Calculated properties

When Mo2Pd10CuAg3 (Amm2, no. 38) is calculated with DFT-PBEsol (remark: doubtful: it relaxed to a cell whose proportions differ from the given one's by over 8%), the DOS near E_F (about ±0.4 eV) is 0.754 states/eV per atom and the formation energy referenced to the I4/mmm phases of MoPd5Ag2 and MoPd5Cu2 is 12.51 meV per atom.